Q: What does PBE+D3(BJ) give for monoclinic Mo4SSe5Te2 (Pm) ([010] axis strained uniaxially by -0.75%)?
A: The calculated electronic band gap is 0.5 eV.

Task: estimate the HSE06@PBE result for MgGeSSe (R3m).
Answer: calculated electronic band gap 1.5 eV

Q: What does HSE06@PBE give for monoclinic CdZn2O3 (Cm) ([010] axis strained uniaxially by -1%)?
A: The calculated electronic band gap is 1.7 eV.

Task: estimate the HSE03 result for rhombohedral InGaZnO4 (R3m) (biaxial ε∥ = +1.5%, (0001) plane).
Answer: calculated electronic band gap 2.5 eV
Measurements on unstrained InGaZnO4 (R-3m) find a band gap of 3.5 eV (single crystal).

Q: What does DFT-LDA give for GaSbSe2Te (R3m) (on the lattice of InSbSe2Te)?
A: The calculated electronic band gap is 0.0 eV.

Task: estimate the PBE+D2 result for wurtzite AlN (P63mc).
Answer: calculated electronic band gap 4.1 eV
As measured, AlN (P63mc) has a band gap of 6.2 eV (2H, 300 K).

Task: estimate the r2SCAN meta-GGA result for monoclinic Bi3AsSe2S (Cm) (at p = 8 GPa).
Answer: calculated electronic band gap 0.0 eV

Task: estimate the r2SCAN meta-GGA result for tetragonal Cs2SnPbCl6 (P4/mmm) (biaxial ε∥ = +1%, (001) plane).
Answer: calculated electronic band gap 1.4 eV